## cyclo[C(C(C)(CH$_{3}$))CHCHC(CH$_{2}$)CHCH]_ad + O_ad → cyclo[C(C(C)(CH$_{2}$))CHCHC(CH$_{2}$)CHCH]_ad + OH_ad on the (0001) surface of Ru
harmonic transition-state theory on RPBE//rev-vdW-DF2 results
remark: the barrier may be too low, as DFT didn't follow the whole path
log10 of the forward rate constant in s⁻¹ (200 °C, per site at unit coverages): -2.7
log10 of the forward rate constant in s⁻¹ (300 °C, per site at unit coverages): 0.0
log10 of the forward rate constant in s⁻¹ (400 °C, per site at unit coverages): 1.9
log10 of the backward rate constant in s⁻¹ (300 °C, per site at unit coverages): 7.9

## RhO(CH$_{2}$CHCHCH$_{2}$)(a) → RhO(a) + CH$_{2}$CHCHCH$_{2}$(a) on the rhodium (211) surface
harmonic transition-state theory on r2SCAN+rVV10//rev-vdW-DF2 results
remark: the same calculation in rev-vdW-DF2 missed its lab check on barriers; the slab's lower magnetic state isn't used
log10 of the forward rate constant in s⁻¹ (200 °C): 8.8
log10 of the forward rate constant in s⁻¹ (300 °C): 9.6
log10 of the forward rate constant in s⁻¹ (400 °C): 10.2
log10 of the backward rate constant in s⁻¹ (300 °C, per site at unit coverages): 5.1

## reaction Mo((CH3)3CN)2* + O* → Mo(CH3C(CH2)(CH3)N)((CH3)3CN)* + OH* on Mo(321)
harmonic transition-state theory on RPBE//rev-vdW-DF2 results
log10 of the forward rate constant in s⁻¹ (200 °C, per site at unit coverages): 2.3
log10 of the forward rate constant in s⁻¹ (300 °C, per site at unit coverages): 4.1
log10 of the forward rate constant in s⁻¹ (400 °C, per site at unit coverages): 5.4
log10 of the backward rate constant in s⁻¹ (300 °C, per site at unit coverages): 0.9